Simulation summary

We ran r2SCAN+rVV10 on orthorhombic Na2GeO3 [Cmc21] and found that its magnetic moment is 0.00 μ_B/atom.